r2SCAN+rVV10 on r2SCAN geometries gives the recoil ejection of SiF from the surface of initially bare Si(100), with buckled dimers (p(2×2)), then modified (added F: 3.4 per nm²) (kick along the outward normal to the group SiF as a whole, which has 3 Si-Si bonds to the surface and whose Si lies 1.52 Å below the highest atom, 1.18 nm² cell at 0 K) (remark: the same calculation in r2SCAN missed its lab check on differences between elements' cohesive energies) an E_removal (neutral SiF to infinite separation, unrelaxed) of 6.40 eV.

LC-ωPBE-D3(BJ)/SMD//B3LYP-D4 gives the H2SO4-aided aqueous reaction of water with the SiO2 model cluster Si(OSiH3)F2-OSiH3 that breaks the Si–O bond (reactants plus 3 explicit H2O, preformed etchant complex conc. 1 M, associative mechanism) (remark: this method missed its lab check) an activation free energy at 25 °C (largest rise from the reactants or any earlier minimum) of 63.0 kJ mol⁻¹ and a log₁₀(k_TST/s⁻¹) per bond (25 °C, [preassociated etchant] = 1 M) of 1.8.

r2SCAN+rVV10//rev-vdW-DF2 predicts that the reaction AlH3Cl* → AlH3* + Cl* on Al/Rh-terminated RhAl(110) (remark: the same calculation in rev-vdW-DF2 missed its lab check) has an intrinsic activation energy of the surface step, from the adsorbed reactant of 0.53 eV.

DFT (r2SCAN) gives an O atom (bonded to 1 In and 3 Zn; 2.50 Å from the defect) at interstitial H (charge -1; as H on metal; nearest metals Zn at 1.6 Å, Zn at 1.7 Å, Zn at 2.6 Å, Zn at 2.6 Å and Zn at 2.8 Å) in amorphous In-Zn oxide (In:Zn = 1:3) (remark: such values missed their lab check; a learned potential made the glass; usually not the lowest form at this charge; includes a lasting rearrangement of the glass) a ¹⁷O quadrupole coupling C_Q (eQV_zz/h) of -2.67 MHz and an asymmetry parameter of the nuclear quadrupole interaction of 0.43.

transition-state theory on rev-vdW-DF2//r2SCAN+rVV10 gives bis(ethylcyclopentadienyl)ruthenium adsorbed on a full inhibitor layer of iodoethane (bound by EtI → C2H4* + I* + ½ H2; 2.5 per nm²), less one molecule per cell, on bare Ru(0001) (1.57 nm² cell) (remark: not checked against measurements; with estimated vibrations) an Ea(molecular desorption, 250 °C) in the Arrhenius rate law of 1.24 eV, a log10 of the molecular desorption rate constant in s⁻¹ at 150 °C of 3.7, a log10 of the molecular desorption rate constant in s⁻¹ at 250 °C of 6.5 and a log10 of the molecular desorption rate constant in s⁻¹ at 350 °C of 8.4.

scalar-relativistic r2SCAN predicts that a pair of neutral V and Ag atoms in vacuum (lowest-energy state found, ratio of the interatomic potential to the unscreened nuclear repulsion) (remark: not checked against measurements; r2SCAN's free V atom has a configuration that isn't the lowest in CCSD(T)) has a screening function at r = 1.5 Å of 0.00132, a screening function at r = 1.6 Å of 0.000882, a screening function at r = 1.8 Å of 0.000336, a screening function at r = 2 Å of 2.95e-05, a screening function at r = 2.2 Å of -0.000141 and a screening function at r = 2.4 Å of -0.000227.

RPBE gives zirconium–aluminum divacancy in orthorhombic Zr-Al compound ZrAl [Cmcm, #63] (remark: the same calculation in r2SCAN missed its lab check on diffusion in compounds; a lower path may exist) an energy barrier for migration in the a direction, Em of 0.89 eV, an activation energy for diffusion along a (formation + migration), stoichiometric crystal at 300 °C of 4.95 eV, a migration energy along the b axis of 1.96 eV, a b-axis diffusion activation energy, E_f + Em, stoichiometric crystal at 300 °C of 6.02 eV, a migration energy along the c axis of 0.95 eV and a defect formation energy plus migration barrier along the c axis, stoichiometric crystal at 300 °C of 5.02 eV.

DFT (r2SCAN) predicts that N on O's site in InGaZnO4 [P2/m] (with its cations ordered, on the O site with 3 In + 1 Zn neighbours at a mean 2.12 Å, net spin 0 μB at charge +5 and 1 μB at charge +4) (remark: it has rearranged away from the named sites; an unsure charge correction; one charge would lose its carrier to a band) has a configuration coordinate displacement ΔQ for the +5/+4 transition of 3.26 amu^½ Å and a ΔR_max between charge states +5 and +4 of 0.16 Å.